DFT results

1. Σ9(221)[1-10] STGB in CsCl-type NiAl with Zn substituted for Ni, 4.06 solute atoms per nm²: r2SCAN meta-GGA (remark: a lower structure may exist) smallest distance between an zinc atom and any nickel atom 2.42 Å, smallest distance between an zinc atom and any aluminum atom 2.50 Å, Zn solute Bader net charge -0.82 e, dilation normal to the GB plane relative to the clean GB 0.17 Å